Relaxed structures from a DFT study of gaseous SbCl2(NEtMe); name: dichloro(ethylmethylamido)antimony

They can include metastable forms and fragments. An ion may have rearranged or come apart. Learned potentials proposed many of the starting structures.

The neutral form of SbCl2(NEtMe) (3 C, 2 Cl, 8 H, 1 N and 1 Sb atoms, singlet), relaxed in ωB97X-D3(BJ):
15
pbc="F F F"
Sb 2.128 0.168 -0.847
Cl 2.476 -1.54 -2.399
Cl 1.156 1.64 -2.409
C -0.757 1.197 1.232
C 0.123 -0.053 1.262
N 0.486 -0.586 -0.05
C -0.616 -1.067 -0.865
H -1.727 0.997 0.753
H -0.956 1.555 2.255
H -0.268 2.01 0.67
H 1.056 0.168 1.812
H -0.38 -0.855 1.834
H -1.218 -1.787 -0.284
H -1.28 -0.257 -1.216
H -0.223 -1.59 -1.749

The cation of SbCl2(NEtMe) (3 C, 2 Cl, 8 H, 1 N and 1 Sb atoms, charge +1, doublet), relaxed in ωB97X-D3(BJ):
15
pbc="F F F"
Sb 1.93 0.936 -0.335
Cl 0.696 2.282 -1.729
Cl 2.943 -0.357 -1.929
C -0.505 1.016 1.718
C -0.849 -0.085 0.73
N 0.197 -0.372 -0.229
C -0.036 -1.416 -1.191
H -0.345 1.984 1.215
H 0.376 0.761 2.327
H -1.346 1.158 2.411
H -1.753 0.165 0.139
H -1.088 -1.039 1.239
H 0.004 -0.98 -2.206
H -1.006 -1.902 -1.023
H 0.782 -2.154 -1.137

The anion of SbCl2(NEtMe) (3 C, 2 Cl, 8 H, 1 N and 1 Sb atoms, charge -1, doublet), relaxed in ωB97X-D3(BJ):
15
pbc="F F F"
Sb 1.875 0.031 -1.675
Cl 2.113 -2.539 -2.158
Cl 1.654 2.601 -1.145
C -0.886 1.237 1.083
C 0.313 0.301 0.911
N 0.382 -0.344 -0.383
C -0.646 -1.322 -0.644
H -1.843 0.697 0.984
H -0.869 1.708 2.082
H -0.844 2.03 0.322
H 1.233 0.886 1.062
H 0.292 -0.477 1.707
H -0.706 -2.068 0.175
H -1.65 -0.864 -0.755
H -0.418 -1.876 -1.565

The neutral form of SbCl(NEtMe) (3 C, 1 Cl, 8 H, 1 N and 1 Sb atoms, doublet), relaxed in ωB97X-D3(BJ):
14
pbc="F F F"
Sb -0.589 2.203 -0.215
Cl 0.992 2.199 -1.984
C 1.484 0.063 1.164
C 0.458 -0.583 0.246
N -0.741 0.231 0.062
C -1.77 -0.462 -0.705
H 1.032 0.329 2.133
H 1.915 0.973 0.717
H 2.318 -0.631 1.351
H 0.138 -1.551 0.676
H 0.926 -0.813 -0.733
H -2.077 -1.383 -0.178
H -2.662 0.173 -0.817
H -1.423 -0.748 -1.717

The cation of SbCl(NEtMe) (3 C, 1 Cl, 8 H, 1 N and 1 Sb atoms, charge +1, singlet), relaxed in ωB97X-D3(BJ):
14
pbc="F F F"
Sb -1.622 0.596 -1.254
Cl -2.964 -1.143 -1.835
C 0.753 1.869 0.145
C 0.764 0.383 0.452
N -0.347 -0.363 -0.17
C -0.336 -1.795 0.134
H 1.605 2.353 0.642
H 0.862 2.075 -0.935
H -0.157 2.368 0.523
H 1.703 -0.078 0.104
H 0.705 0.212 1.54
H 0.61 -2.234 -0.221
H -0.403 -1.935 1.224
H -1.175 -2.309 -0.347

The anion of SbCl(NEtMe) (3 C, 1 Cl, 8 H, 1 N and 1 Sb atoms, charge -1, singlet), relaxed in ωB97X-D3(BJ):
14
pbc="F F F"
Sb -1.629 -0.691 1.917
Cl 0.614 -1.207 2.927
C 1.066 1.162 0.043
C -0.415 0.985 -0.313
N -0.99 -0.308 0.015
C -0.46 -1.392 -0.784
H 1.705 0.444 -0.499
H 1.217 0.994 1.121
H 1.41 2.18 -0.214
H -0.548 1.172 -1.403
H -0.998 1.754 0.217
H -1.055 -2.302 -0.607
H 0.596 -1.646 -0.553
H -0.511 -1.145 -1.867
